Calculated properties

[LDA] polar Pca2₁ phase of ZrO₂ with 12.5 cat.% Y and F on 6.25% of anion sites, zero stress, one Zr₂₈Y₄O₆₀F₄ SQS supercell, coherent switching path through the t-phase (remark: the same calculation in r2SCAN+rVV10 missed its lab check; the tetragonal structure is distorted; real films switch at far lower fields): intrinsic switching field from the maximum slope of the energy path, forward = 15.6 MV/cm, intrinsic coercive field for backward switching, from the steepest slope of the energy path = 14.2 MV/cm
[r²SCAN+rVV10] wurtzite Al0.75Sc0.25N with Ca on 12.5% of the cation sites and compensating vacancies on 4.17% of the N sites, stress-free, one quasi-random Al30Sc12Ca6N46 cell, uniform polarization reversal through the layered hexagonal structure (remark: this method missed its lab check; includes an atom's hop to another site; real films switch at far lower fields): intrinsic switching field from the maximum slope of the energy path, forward = 15.4 MV/cm, intrinsic coercive field for backward switching, from the steepest slope of the energy path = 11.9 MV/cm
[r2SCAN] polar Pca2₁ phase of HfO₂ with 3.12 cat.% Sc and F on 1.56% of anion sites, fully relaxed at zero stress, one Hf₃₁ScO₆₃F special quasirandom structure, uniform switching path that exchanges the polar and spacer layers (remark: the same calculation in r2SCAN+rVV10 missed its lab check; another path to the same state is lower; real films switch at far lower fields): intrinsic switching field from the maximum slope of the energy path, forward = 19.4 MV/cm, intrinsic coercive field for backward switching, from the steepest slope of the energy path = 18.7 MV/cm
[LDA] polar orthorhombic HfO₂ (space group 29) with a cation-site Ce fraction of 6.25%, (001)-oriented film at -2% epitaxial strain, biaxial, one Hf₃₀Ce₂O₆₄ special quasirandom structure, uniform switching in which polar layers become spacers and vice versa (remark: the same calculation in r2SCAN+rVV10 missed its lab check; real films switch at far lower fields): intrinsic switching field from the maximum slope of the energy path, forward = 16.4 MV/cm, intrinsic coercive field for backward switching, from the steepest slope of the energy path = 16.2 MV/cm
[r²SCAN+rVV10] polar orthorhombic (Pca21) Hf₀.₅Zr₀.₅O₂ with Al on 6.25% of the cation sites and compensating vacancies on 1.56% of the O sites, (001)-oriented film at 0% epitaxial strain, biaxial, one Hf₁₅Zr₁₅Al₂O₆₃ special quasirandom structure, uniform switching through the t-phase (remark: this method missed its lab check; the tetragonal structure is distorted; real films switch at far lower fields): intrinsic switching field from the maximum slope of the energy path, forward = 8.3 MV/cm, intrinsic coercive field for backward switching, from the steepest slope of the energy path = 5.4 MV/cm
[PBEsol] Gd-substituted wurtzite AlN (8.33% cation-site substitution), (0001) film, -3% biaxial strain, Al₄₄Gd₄N₄₈ SQS cell, homogeneous polarization switching via the h-BN-like structure (remark: the same calculation in r2SCAN+rVV10 missed its lab check; real films switch at far lower fields): intrinsic switching field from the maximum slope of the energy path, forward = 56.6 MV/cm, intrinsic coercive field for backward switching, from the steepest slope of the energy path = 57.9 MV/cm
[LDA] polar orthorhombic (Pca21) ZrO₂ with Sr on 3.12% of the cation sites and compensating vacancies on 1.56% of the O sites, (111)-oriented film at 0% epitaxial strain, biaxial, one Zr₃₁SrO₆₃ special quasirandom structure, uniform switching through the t-phase (remark: the same calculation in r2SCAN+rVV10 missed its lab check; real films switch at far lower fields): intrinsic switching field from the maximum slope of the energy path, forward = 7.7 MV/cm, intrinsic coercive field for backward switching, from the steepest slope of the energy path = 6.6 MV/cm
[r2SCAN] wurtzite ZnO with Sc on 4.17% of the cation sites and compensating vacancies on 2.08% of the cation sites, stress-free, one quasi-random Zn45Sc2O48 cell, uniform polarization reversal through the layered hexagonal structure (remark: the same calculation in r2SCAN+rVV10 missed its lab check; real films switch at far lower fields): intrinsic switching field from the maximum slope of the energy path, forward = 13.7 MV/cm, intrinsic coercive field for backward switching, from the steepest slope of the energy path = 14.9 MV/cm
[r²SCAN+rVV10] Ga-substituted wurtzite Al₀.₆₇Sc₀.₃₃N (25% cation-site substitution), zero pressure, single Al₂₀Sc₁₆Ga₁₂N₄₈ SQS realization, uniform (no nucleation or domain walls) switching through the layered hexagonal structure (remark: this method missed its lab check; real films switch at far lower fields): intrinsic switching field from the maximum slope of the energy path, forward = 16.0 MV/cm, intrinsic coercive field for backward switching, from the steepest slope of the energy path = 16.6 MV/cm
[r2SCAN] wurtzite GaN with Sc on 25% of the cation sites, (0001) film at +2% biaxial strain, one quasi-random Ga36Sc12N48 cell, uniform polarization reversal through the layered hexagonal structure (remark: the same calculation in r2SCAN+rVV10 missed its lab check; real films switch at far lower fields): intrinsic switching field from the maximum slope of the energy path, forward = 23.9 MV/cm, intrinsic coercive field for backward switching, from the steepest slope of the energy path = 23.9 MV/cm
[LDA] wurtzite AlN with Sc on 50% of the cation sites, with the dopants confined to every second basal plane, stress-free, Al24Sc24N48 cell, uniform polarization reversal through the layered hexagonal structure (remark: the same calculation in r2SCAN+rVV10 missed its lab check; real films switch at far lower fields): intrinsic switching field from the maximum slope of the energy path, forward = 6.9 MV/cm, intrinsic coercive field for backward switching, from the steepest slope of the energy path = 6.9 MV/cm
[PBEsol] polar orthorhombic (Pca21) Hf₀.₅Zr₀.₅O₂ with Sc on 6.25% of the cation sites and compensating vacancies on 1.56% of the O sites, (001)-oriented film at -1% epitaxial strain, biaxial, one Hf₁₅Zr₁₅Sc₂O₆₃ special quasirandom structure, uniform switching in which polar layers become spacers and vice versa (remark: the same calculation in r2SCAN+rVV10 missed its lab check; real films switch at far lower fields): intrinsic switching field from the maximum slope of the energy path, forward = 11.4 MV/cm, intrinsic coercive field for backward switching, from the steepest slope of the energy path = 10.4 MV/cm
[PBEsol] polar orthorhombic (Pca21) HfO2 with Ti on 6.25% of the cation sites, (111) film at +2% biaxial strain, one quasi-random Hf30Ti2O64 cell, uniform polarization reversal with oxygen crossing the cation planes, through Pbcm (remark: the same calculation in r2SCAN+rVV10 missed its lab check; real films switch at far lower fields): intrinsic switching field from the maximum slope of the energy path, forward = 16.9 MV/cm, intrinsic coercive field for backward switching, from the steepest slope of the energy path = 17.8 MV/cm
[r2SCAN] ZrO₂ in the polar orthorhombic phase (space group Pca2_1, No. 29) with uncompensated V_O on 1.56% of O sites, Zr₃₂O₆₃ cell relaxed to zero stress, spatially uniform P reversal passing through the tetragonal configuration (remark: the same calculation in r2SCAN+rVV10 missed its lab check; real films switch at far lower fields): intrinsic switching field from the maximum slope of the energy path, forward = 10.3 MV/cm, intrinsic coercive field for backward switching, from the steepest slope of the energy path = 10.3 MV/cm
[r2SCAN] w-Al₀.₇₅Sc₀.₂₅N with 6.25% Si and 2.08% compensating vacancies on the cation sublattice, zero pressure, single Al₃₂Sc₁₂Si₃N₄₈ SQS realization, uniform (no nucleation or domain walls) switching through the layered hexagonal structure (remark: the same calculation in r2SCAN+rVV10 missed its lab check; real films switch at far lower fields): intrinsic switching field from the maximum slope of the energy path, forward = 20.3 MV/cm, intrinsic coercive field for backward switching, from the steepest slope of the energy path = 21.6 MV/cm
[LDA] Mg-substituted wurtzite ZnO (33.3% cation-site substitution), (0001) film, -1% biaxial strain, Zn₃₂Mg₁₆O₄₈ SQS cell, homogeneous polarization switching via the h-BN-like structure (remark: the same calculation in r2SCAN+rVV10 missed its lab check; real films switch at far lower fields): intrinsic switching field from the maximum slope of the energy path, forward = 30.2 MV/cm, intrinsic coercive field for backward switching, from the steepest slope of the energy path = 30.4 MV/cm
[r2SCAN] wurtzite GaN with Sc on 33.3% of the cation sites, (0001) film at +2% biaxial strain, one quasi-random Ga32Sc16N48 cell, uniform polarization reversal through the layered hexagonal structure (remark: the same calculation in r2SCAN+rVV10 missed its lab check; real films switch at far lower fields): intrinsic switching field from the maximum slope of the energy path, forward = 19.5 MV/cm, intrinsic coercive field for backward switching, from the steepest slope of the energy path = 19.5 MV/cm
[r²SCAN+rVV10] wurtzite GaN co-doped with Ca (8.33% of cation sites) and Si (8.33% of cation sites), zero pressure, single Ga₄₀Ca₄Si₄N₄₈ SQS realization, uniform (no nucleation or domain walls) switching through the layered hexagonal structure (remark: this method missed its lab check; real films switch at far lower fields): intrinsic switching field from the maximum slope of the energy path, forward = 42.8 MV/cm, intrinsic coercive field for backward switching, from the steepest slope of the energy path = 44.5 MV/cm
[LDA] Sc-substituted wurtzite GaN (41.7% cation-site substitution), (0001) film, +2% biaxial strain, Ga₂₈Sc₂₀N₄₈ SQS cell, homogeneous polarization switching via the h-BN-like structure (remark: the same calculation in r2SCAN+rVV10 missed its lab check; real films switch at far lower fields): intrinsic switching field from the maximum slope of the energy path, forward = 13.8 MV/cm, intrinsic coercive field for backward switching, from the steepest slope of the energy path = 13.9 MV/cm
[LDA] polar Pca2₁ phase of HfO₂ with 6.25 cat.% Sc and F on 3.12% of anion sites, zero stress, one Hf₃₀Sc₂O₆₂F₂ SQS supercell, coherent switching path through the t-phase (remark: the same calculation in r2SCAN+rVV10 missed its lab check; real films switch at far lower fields): intrinsic switching field from the maximum slope of the energy path, forward = 18.8 MV/cm, intrinsic coercive field for backward switching, from the steepest slope of the energy path = 17.2 MV/cm
[r2SCAN] La-substituted wurtzite AlN (16.7% cation-site substitution), (0001) film, +3% biaxial strain, Al₄₀La₈N₄₈ SQS cell, homogeneous polarization switching via the h-BN-like structure (remark: the same calculation in r2SCAN+rVV10 missed its lab check; real films switch at far lower fields): intrinsic switching field from the maximum slope of the energy path, forward = 26.6 MV/cm, intrinsic coercive field for backward switching, from the steepest slope of the energy path = 25.6 MV/cm
[PBEsol] polar orthorhombic (Pca21) ZrO₂ with Gd on 6.25% of the cation sites and compensating vacancies on 1.56% of the O sites, (111) film with εxx = εyy = -2% in the film plane, one Zr₃₀Gd₂O₆₃ SQS supercell, homogeneous reversal via space group Pbcm, O atoms traversing the cation planes (remark: the same calculation in r2SCAN+rVV10 missed its lab check; the polar phase is strongly distorted; real films switch at far lower fields): intrinsic switching field from the maximum slope of the energy path, forward = 13.5 MV/cm, intrinsic coercive field for backward switching, from the steepest slope of the energy path = 13.3 MV/cm
[r²SCAN+rVV10] polar Pca2₁ orthorhombic ZrO₂, -2% biaxially strained (001) film, homogeneous polarization reversal, O ions traversing the metal planes, Pbcm path (remark: this method missed its lab check; real films switch at far lower fields): intrinsic switching field from the maximum slope of the energy path, forward = 13.7 MV/cm, intrinsic coercive field for backward switching, from the steepest slope of the energy path = 13.7 MV/cm
[r²SCAN+rVV10] w-GaN with 6.25% Si and 2.08% compensating vacancies on the cation sublattice, zero pressure, single Ga₄₄Si₃N₄₈ SQS realization, uniform (no nucleation or domain walls) switching through the layered hexagonal structure (remark: this method missed its lab check; real films switch at far lower fields): intrinsic switching field from the maximum slope of the energy path, forward = 40.4 MV/cm, intrinsic coercive field for backward switching, from the steepest slope of the energy path = 40.4 MV/cm